First-principles data

Task: estimate the harmonic phonons (r2SCAN, with PBEsol+U's Born charges) result for BiTiRuO<sub>6</sub> (space group P312).
Answer: min. optical phonon freq. at Γ (DFT-r2SCAN, neg. if imag.) 70 cm⁻¹, frequency of the top phonon branch at Γ at the r2SCAN level, ignoring LO-TO splitting 665 cm⁻¹, DFT (r2SCAN) frequency of the lowest-lying period-doubling lattice mode (imaginary taken as negative) 45 cm⁻¹, frequency of the most unstable phonon mode from r2SCAN (negative, or 0 if all modes are stable) 0 cm⁻¹, maximum phonon frequency (r2SCAN) 682 cm⁻¹ and avg. phonon freq. (DFT, r2SCAN) 342 cm⁻¹

Q: What does r2SCAN, harmonic give for antiperovskite Mg3AsN (space group Pm-3m)?
A: The min. optical phonon freq. at Γ (DFT-r2SCAN, neg. if imag.) is 141 cm⁻¹, the frequency of the top phonon branch at Γ at the r2SCAN level, ignoring LO-TO splitting is 560 cm⁻¹, the DFT (r2SCAN) frequency of the lowest-lying period-doubling lattice mode (imaginary taken as negative) is -49 cm⁻¹, the frequency of the most unstable phonon mode from r2SCAN (negative, or 0 if all modes are stable) is -49 cm⁻¹ and the maximum phonon frequency (r2SCAN) is 630 cm⁻¹.